First-principles data

| compound | symmetry | functional | remark | result |
|---|---|---|---|---|
| TlSmSe2 | R-3m | hybrid DFT (HSE06) | 4f levels left out | calculated smallest direct band-gap energy E_g,dir 2.48 eV; calculated SOC-corrected band gap 1.62 eV; calculated lowest direct bandgap including spin-orbit interaction 2.31 eV |
| Au2 Mg1 Mn1 O6 | C2/c, No. 15 | hybrid DFT (HSE06) | - | calculated smallest direct band-gap energy E_g,dir 2.43 eV; calculated SOC-corrected band gap 2.39 eV |